Simulation summary

We ran transition-state theory on r²SCAN+rVV10 (no better than guessing on published processes) on the initial uptake of bis(cyclopentadienyl)ruthenium with no inhibitor on O-covered Mo(110) (θ = 0.5 ML, threefold hollow, 2×1) versus amorphous SiO2 (4.1 OH per nm²) (precursor partial pressure 10 Pa) (remark: this method missed its lab check on sticking probabilities; first steps on ideal surfaces, not a film's selectivity; one patch of a glass that a learned potential made; the slab has a lower form; this approach missed its lab check on selectivity; uptake on O-covered Mo may be too high) and found that its lg(uptake rate on O-covered Mo / uptake rate on SiO2) at 150 °C is 15.5, its lg(uptake rate on O-covered Mo / uptake rate on SiO2) at 250 °C is 11.7 and its lg(uptake rate on O-covered Mo / uptake rate on SiO2) at 350 °C is 9.2.